- Cu3PSe3S (space group Cm): HSE06 calculated VBM–CBM gap 1.48 eV